formula	symmetry	method	lowest photon energy with direct absorption coefficient α_dir ≥ 1 μm⁻¹ [eV]	calculated E_onset − Eg [eV]	lowest photon energy with direct absorption coefficient α_dir ≥ 10 μm⁻¹ [eV]	direct-transition absorption coefficient α(589 nm) [per μm]	ideal solar cell efficiency η (thickness L = 0.5 μm, direct absorption) [%]
C10H10N8O6S	C2/c	r²SCAN+rVV10 shifted to the HSE06 gap	4.32	0.05	4.41	0.00	0.0